[PBE+D3(BJ)] trigonal Sn2S3Se in P-3m1 (remark: doubtful: it relaxed to a cell whose proportions differ from the given one's by over 8%): computed bandgap energy = 0.00 eV
[revPBE] trigonal Cd2SeTe in P3m1: computed bandgap energy = 0.38 eV